F-doped Ir Σ5 (310)[001] symmetric tilt grain boundary (fcc), one segregated atom for every 0.94 nm² of boundary by GGA-PBEsol (remark: the same calculation in r2SCAN missed its lab check) => ΔE_seg for the most stable segregation site, bulk Ir substitutional reference (negative = attractive) -1.64 eV